Simulation summary

r2SCAN+rVV10 run on Cr2Nb2CN (P4mm, no. 99), +3% uniaxial strain along [100], other dimensions held finished: density of states within about 0.2 eV of the Fermi energy = 0.444 states/eV per atom
optB88-vdW run on Bi2FeCr (P-3m1, no. 164), on the lattice of CrFeSb2 finished: density of states within about 0.2 eV of the Fermi energy = 0.721 states/eV per atom, average Fermi velocity = 3.606 10⁵ m/s, spin polarisation in the vicinity of the Fermi level = 32.19 %, largest single-site spin moment (m_max) = 2.581 μ_B
AM05 run on ZnPbSe2 (R-3m, no. 166) finished: density of states within about 0.2 eV of the Fermi energy = 0.030 states/eV per atom
DFT (PBE) run on CaCuP (P63/mmc), on the lattice of SrCuP finished: density of states within about 0.2 eV of the Fermi energy = 0.154 states/eV per atom
DFT (PBEsol) run on KScRu2O6 (Amm2), on the lattice of KScHf2O6 finished: density of states within about 0.2 eV of the Fermi energy = 0.670 states/eV per atom, spin polarisation in the vicinity of the Fermi level = 14.15 %, largest single-site spin moment (m_max) = 0.878 μ_B
DFT (PBEsol) run on TaWZrC3 (P3m1, no. 156) finished: density of states within about 0.2 eV of the Fermi energy = 0.343 states/eV per atom
r2SCAN+rVV10 run on ThSbTe (P4/nmm) finished: density of states within about 0.2 eV of the Fermi energy = 0.404 states/eV per atom
PBE+D3+SOC run on magnesium silicon nitride (MgSiN2) (P-6m2, no. 187) finished: density of states within about 0.2 eV of the Fermi energy = 0.592 states/eV per atom, average Fermi velocity = 2.028 10⁵ m/s
DFT (PBE) run on Pt2Mn5Re (P4/mmm, no. 123), +3% biaxial strain in the (001) plane, other dimensions held finished: density of states within about 0.2 eV of the Fermi energy = 0.857 states/eV per atom, spin polarisation in the vicinity of the Fermi level = -34.20 %, largest single-site spin moment (m_max) = 3.448 μ_B, mean in-plane stress σ_∥ (positive = tensile) = 5.831 GPa
PW91 run on Ga4As3Bi (Pmm2, no. 25), at 2 GPa finished: density of states within about 0.2 eV of the Fermi energy = 0.010 states/eV per atom
DFT (PBE) run on NbTi2N3 (P-3m1, no. 164), -1.2% biaxial strain in the (0001) plane finished: density of states within about 0.2 eV of the Fermi energy = 0.454 states/eV per atom, mean in-plane stress σ_∥ (positive = tensile) = -5.071 GPa
optB88-vdW run on TiZrSi2 (Pmn2_1, no. 31), +2% biaxial strain in the (010) plane finished: density of states within about 0.2 eV of the Fermi energy = 0.311 states/eV per atom
DFT-LDA run on copper indium oxide (CuInO2) (R3m, no. 160), at 1.5 GPa finished: density of states within about 0.2 eV of the Fermi energy = 0.395 states/eV per atom, average Fermi velocity = 1.900 10⁵ m/s
DFT (r2SCAN) run on SnVSe4 (P3m1, no. 156) finished: density of states within about 0.2 eV of the Fermi energy = 0.423 states/eV per atom, spin polarisation in the vicinity of the Fermi level = 71.11 %, largest single-site spin moment (m_max) = 1.432 μ_B
DFT (PBE) run on MoRuCN (P-6m2, no. 187), at 6 GPa finished: density of states within about 0.2 eV of the Fermi energy = 0.673 states/eV per atom
DFT (PBE) run on Ni2Mo2W (C2/m, no. 12), +1% uniaxial strain along [100] finished: density of states within about 0.2 eV of the Fermi energy = 0.717 states/eV per atom, total energy per atom referenced to zero strain = 1.350 meV per atom, uniaxial stress σ (positive in tension) = 3.021 GPa